DFT results

formula & symmetry & case & theory & lattice parameter a [Å] & unit cell dimension c [Å] & doped-site bond distance d_avg, averaged over the 6 nearest neighbours [Å] & ΔV_atom/V_atom [%] \\
\hline
YScN2 & P4/mmm & O substituting for N (next to 4 Sc and 2 Y), 1 in 16 & PBEsol & 3.316 & 4.658 & 2.385 & -0.227 \\